Simulation summary

Crystal	Symmetry	Method	Result
Fe3Rh2Pt3	Immm	r2SCAN	Rh local moment 0.69 μB
Rb2NaZnAs2	Ibam	r2SCAN+rVV10	As local moment 0.19 μB
Co14NiGe	Amm2	r2SCAN	Ni local moment 0.57 μB; Ge local moment -0.03 μB
austenitic Ni2FeGa	-	r2SCAN	Ni local moment 0.39 μB; Fe local moment 3.09 μB
ScMg2Co9	R-3m	r2SCAN	Sc local moment -0.39 μB; Mg local moment -0.11 μB
Ag2BiF6	C2/m	r2SCAN	Ag local moment 0.32 μB
Co2VSe4	Cm	r2SCAN	V local moment 1.42 μB
Rb2KMnF6	I4/m	r2SCAN+U	Mn local moment 3.30 μB